compound; symmetry; functional; result
HfVRh6 intermetallic; P4/mmm, #123; r²SCAN; energy of formation -0.59 eV per atom
YRh2Zn intermetallic; Fm-3m, #225; r²SCAN; "nearest neighbours (Rh–Zn) 2.77 Å; nearest neighbours (Y–Rh) 2.77 Å"
C6H4AgN5; P-1, #2; r2SCAN+rVV10; "field gradient Vzz (Ag) 10.4 ×10²¹ V/m²; field gradient's asymmetry (Ag) 0.66"
BiAuO3 (bismuth gold oxide); Cmcm, #63; r²SCAN; volume 15.1 Å³ per atom